amorphous HfSiO4, reaction Hf-O + H2S → Hf-SH + H-O of one molecule with one Hf-O bond, at one 2.07 Å bond picked as typical, with the attacked Hf bonded to 6 O, and the leaving O to 1 Si and 2 Hf at angles of 100° and 141° to the bond by r2SCAN+rVV10 (remark: not checked against measurements; a learned potential made the glass; the search is unsure in glasses with a metal) → pre-reactive complex energy relative to the separated reactants (free molecule and empty glass) 1.14 eV
hydrogenated a-SiC containing 42 atom % H (Si₄₀C₄₄H₆₀ supercell), reaction Si-C + CH3OH → Si-OCH3 + H-C of one molecule with one Si-C bond, one site picked for a low TS, d(Si–C) = 1.88 Å, CN(attacked Si) = 4 C, CN(leaving C) = 4 Si, ∠Si–C–Si = 85°, 119°, 137° to the bond by rev-vdW-DF2 on r2SCAN+rVV10 geometries (remark: not checked against measurements; the glass is a bond-switching model) → pre-reactive complex energy relative to the separated reactants (free molecule and empty glass) -0.15 eV